Simulation summary

monoclinic HfO2, space group P21/c, with Y on 6.25% and Ta on 6.25% of cation sites, stress-free, Hf28Y2Ta2O64 SQS supercell, one configuration; LDA (remark: not checked against measurements); one third of the trace of the optical dielectric tensor: 5.02
polar orthorhombic (Pca21) Hf0.5Zr0.5O2 with Gd on 6.25% of the cation sites and F on 3.12% of the anion sites, stress-free, Hf15Zr15Gd2O62F2 SQS supercell, one configuration; HSE06 (remark: not checked against measurements); one third of the trace of the optical dielectric tensor: 4.46